Computed values

HSE06 predicts that a single F-for-O substitution in a low-density model of amorphous InGaZnO<sub>4</sub> at 5.24 g/cm³ (O site, first shell in the undefected cell: 2 Zn at 1.99, 2.00 Å + 2 In at 2.05, 2.16 Å) (remark: a learned potential made the glass; not checked against measurements; one site in one model) has a ΔE<sub>rxn</sub> of O vacancy filling (½F<sub>2</sub> reference, charge 0 → +1, E<sub>F</sub> = E<sub>C</sub>, negative when favored) of -3.71 eV and a ΔE<sub>rxn</sub> of O vacancy filling (½F<sub>2</sub> reference, charge +2 → +1, E<sub>F</sub> = E<sub>C</sub>, negative when favored) of -4.16 eV.